Calculated properties

Within DFT-HSE06, NbInF3 (Pm-3m) (remark: without LO-TO splitting) is found to have a top zone-centre optical mode of 402 cm^-1.